Computed values

scalar-relativistic r²SCAN predicts that a two-atom system of uncharged K and Sr in free space (pair potential normalized to the Coulomb repulsion of the bare nuclei, lowest electronic state obtained) (remark: not checked against measurements) has a screening function of the repulsive pair potential at 3.25 Å of 0.000136, a screening function of the repulsive pair potential at 3.5 Å of 3.73e-05, a screening function of the repulsive pair potential at 3.75 Å of -3.3e-05 and a screening function of the repulsive pair potential at 4 Å of -7.78e-05.
RPBE ΔSCF on r²SCAN+rVV10 geometries gives a Hf atom (in C11H13Hf; bonded to H and 11 C, and to 2 Ru of the surface) of reacted HfCp2Me2 (split into C11H13Hf (on Ru) and CH3 (on Ru)) on uncovered (0001) face of ruthenium (areal coverage of 0.99 per square nanometer) (remark: not checked against measurements; other products may be lower; less sure for a transition metal in a compound) a core-level Hf 4f7/2 binding-energy shift (relative to Hf bonded to 12 C in gaseous HfCp2Me2, after adding the adsorbate-free surface's work function) of -0.43 eV.
DD-PBE0 on r²SCAN geometries gives an extra Zn atom in amorphous SiO2 (mean over cells' lowest sites) (remark: not checked against measurements; a learned potential made the glass) a (2+/0) thermodynamic transition level above the valence band edge of 5.26 eV.
r²SCAN+rVV10 predicts that La,Y-codoped polar orthorhombic (Pca2_1) HfO2 with La on 6.25% and Y on 6.25% of the cation sites and compensating vacancies on 3.12% of the O sites (all stresses relaxed to zero, one SQS model Hf28La2Y2O62, homogeneous (not domain-wall) switching with polar and spacer layers swapped) (remark: this method missed its lab check; real films switch at far lower fields) has an intrinsic coercive field from the maximum slope of the switching path, forward of 11.1 MV/cm and an intrinsic Ec from the steepest slope of the path (backward) of 6.6 MV/cm.
HSE06 on r²SCAN geometries predicts that an O atom (bonded to 3 In and 1 Zn; 3.13 Å from the defect) at an O vacancy holding one H (charge +1; as H on metal; the missing O was bonded to 2 In and 2 Zn; nearest metals Zn at 2.0 Å, In at 2.2 Å, In at 2.2 Å, Zn at 2.5 Å and Zn at 3.5 Å) in amorphous In-Ga-Zn-O (In:Ga:Zn = 2:1:1) (remark: such values missed their lab check; a learned potential made the glass) has an electric quadrupole coupling constant C_Q of the O-17 nucleus of 1.41 MHz.
rev-vdW-DF2 on r²SCAN+rVV10 geometries predicts that one NO molecule in amorphous SiCN:H with a hydrogen content of 39 at.% (simulation cell Si36N22C28H54) (bottleneck in one amorphous cell, ringed by 13 Si, 10 C and 3 N atoms, centred 1.89 Å from the closest atom of the unperturbed matrix, shortest contact d(N–H) = 2.14 Å) (remark: not checked against measurements; the glass is a bond-switching model; the search can miss sites where the gas takes an electron or reacts) has an Ea for permeation (highest transition state on the easiest route through the glass vs. the free gas) of 0.36 eV and a percolation barrier for diffusion through the glass, measured from the deepest site of 0.70 eV.
r²SCAN+rVV10//rev-vdW-DF2 predicts that HCOOH* → COOH* + H* on Mo(110) already carrying 2.7 × 10¹⁴ CH2CHCH2/cm² (lateral cell area: 1.12 nm²) (remark: the same calculation in rev-vdW-DF2 missed its lab check on clean surfaces' barriers; any barrier to entering the layer is left out) has a TS energy vs. gas-phase reactant of -1.38 eV.
HSE06-D3(BJ)//r²SCAN+rVV10 gives the etch step (*Si)3SiH + F(g) → (*Si)3Si• + HF(g) (F• taking H) on Si(111) surface with each topmost Si atom bonded to one H atom (1.15 nm² slab model) (remark: its k-points omit Γ, so the gap may be too wide) a computed thin-slab energy gap before the reaction step, taking surface states into account of 1.85 eV, a highest occupied level of the slab relative to the vacuum level before reaction of -5.27 eV, a position of the slab's lowest empty level prior to reaction, with the vacuum level set to zero of -3.42 eV, a computed Eg (thin slab with surface states, after the step, any gaseous product desorbed) of 1.50 eV, a top of the slab's occupied states relative to vacuum at the end of the step, with any evolved gas removed of -5.30 eV and a position of the slab's lowest empty electronic level after the step and loss of any gaseous product (vacuum level set to zero) of -3.80 eV.